Computed values

HSE06 ΔSCF run on a-Al2O3 on a-In3GaZn2O8, Al atom (bonded to 4 O at 1.71 to 1.84 Å; 2.7 Å from the defect's centre; 0.2 Å into the amorphous In3GaZn2O8 from the interface) at an O vacancy (charge +2; 1.2 Å into the amorphous Al2O3 from the interface) in a stack (remark: atoms' shifts narrowly missed their lab check; one small model of the interface; includes a wider rearrangement of the stack; the frozen core made Al's shifts 12% off in test molecules) finished: XPS binding-energy shift of Al 2p from the same atom's defect-free value = 0.51 eV